Simulation summary

PET-OMat-S (machine-learned potential) predicts that GeSi5 (space group P2/c) has a mean atomic volume of 20.9 Å^3/atom.
SCAN+rVV10 predicts that HfZrVTe6 (space group R3) has a magnetic moment per atom of 0.19 μB/atom.
LDA (VWN) gives CaCrO2 (space group P4/mmm) (on the lattice of CaCuO2) a magnetic moment per atom of 0.52 μB/atom.
HSE predicts that HfAuMn (space group I4mm) (remark: not the ground state) has a magnetic moment per atom of 0.00 μB/atom.
GGA-PBEsol gives Al4ZrGeS10 (space group Amm2) (-1% biaxial strain in the (100) plane) a calculated E_g of 0.53 eV.
vdW-DF-cx predicts that VSn2 (space group P6422) has a calculated E_g of 0.00 eV.
GGA-PBEsol predicts that Ca2BiNbO6 (space group C2/m) has a m_e* of 0.47 mₑ.
r²SCAN gives PdCoSn (space group P4/nmm) (remark: doubtful: this method may have relaxed the cell to another structure than the given one) an electronic DOS in a window of about ±0.2 eV centered on the Fermi energy of 0.612 states/eV per atom, a spin polarization near the Fermi level of -32.28 % and a largest on-site spin moment of 1.971 Bohr magnetons.
r²SCAN-L predicts that MgRhNiIn (space group F-43m) has a formation energy from the elements of -0.36 eV atom⁻¹.
r²SCAN predicts that MnCoZn2 (space group P4/mmm) has an electronic DOS in a window of about ±0.2 eV centered on the Fermi energy of 0.405 states/eV per atom, a Fermi velocity averaged over the Fermi surface of 5.417 10⁵ m/s, a spin polarization near the Fermi level of -32.31 %, a largest on-site spin moment of 3.648 Bohr magnetons and an element-resolved orbital moment for the most magnetic element of 0.002 Bohr magnetons.
GGA-PBEsol gives Sn3GeSi2 (space group C222) (remark: doubtful: it relaxed to a cell whose proportions differ from the given one's by over 8%) a formation energy from the elements of 0.11 eV atom⁻¹.
LDA gives Na3Ba3Sb2Bi (space group P-62m) a mean atomic volume of 33.4 Å^3/atom.
r²SCAN gives ordered In0.8Ga0.2As (space group I-4) a formation energy from the elements of -0.40 eV atom⁻¹.
GGA-PBEsol predicts that LiNbO2 (space group P63/mmc) (+3% uniaxial strain along [1-100]) has a m_e* of 1.12 mₑ.
r²SCAN gives Ta3Al4 (space group Immm) a formation energy from the elements of -0.22 eV atom⁻¹.
r²SCAN+SOC gives PdCoNi2Si8 (space group R-3m) (at 6 GPa) an electronic DOS in a window of about ±0.4 eV centered on the Fermi energy of 0.197 states/eV per atom.
PET-OMat-S (machine-learned potential) predicts that Fe2Pt5Ni2Si (space group P4/mmm) (remark: without LO-TO splitting) has a highest optical phonon frequency at Γ of 325 cm⁻¹.
optB88-vdW predicts that ordered Hf0.5Ti0.5O2 (space group P212121) has a calculated E_g of 2.60 eV. Experiment gives Hf0.5Ti0.5O2 (orthorhombic, Pbcn) an optical gap of 3.42 eV (film, as deposited, indirect allowed transition, XPS Hf:Ti 0.48:0.52, optical absorption).
r²SCAN+rVV10 predicts that BaCoCu2 (space group R-3m) has an electronic DOS in a window of about ±0.2 eV centered on the Fermi energy of 0.535 states/eV per atom, a Fermi velocity averaged over the Fermi surface of 3.617 10⁵ m/s, a spin polarization near the Fermi level of -23.03 % and a largest on-site spin moment of 2.029 Bohr magnetons.
MACE-MPA-0 (machine-learned potential) predicts that Ni4Pt4Cu (space group I4/mmm) (+1.5% biaxial strain in the (110) plane) has a mean atomic volume of 13.5 Å^3/atom.
HSE predicts that YLuO3 (space group Pnma) (-1.5% biaxial strain in the (100) plane) has a calculated lowest direct band-gap energy E_dir of 6.268 eV.
r²SCAN+rVV10 gives GeAs4STe6 (space group P-3m1) a mean atomic volume of 26.8 Å^3/atom.
GGA-PBEsol predicts that Mn5Fe2Co3 (space group P4/mmm) has a magnetic moment per atom of 1.79 μB/atom.
PBEsol+DMFT gives NiO (space group P3m1) a largest screened d-shell local moment in the paramagnetic phase of 1.894 Bohr magnetons and a largest instantaneous d-shell magnetic moment of 1.925 Bohr magnetons.